DFT results

[PBE] InAuCuSb (P3m1), (11-20) surface, 6.5 Å film: density of states within about 0.2 eV of the Fermi level = 0.550 states/eV per atom